Computed values

| formula | space group | case | method | result |
|---|---|---|---|---|
| GaNi3H | Pm-3m | (111) slab, NM calculation | r2SCAN meta-GGA | work function 5.0 eV |
| Cd3Mg5Ag2I18 | P321 | (10-12) slab | r2SCAN+rVV10 | surface energy 0.2 J/m2 |
| MgAs2P2 | P4_12_12 | temperature: 900, bands: hse06, carriers: electrons, doping: 19 | r2SCAN's bands fitted to HSE06's (with spin-orbit coupling) | band gap of the bands used, in HSE06 with spin-orbit coupling 1.89 eV |
| BaTe3 | P-42_1m | temperature: 600, bands: hse06, carriers: holes, doping: 19 | strained cells' stresses (r2SCAN+rVV10) | longitudinal modulus, as AMSET was given it 55 GPa |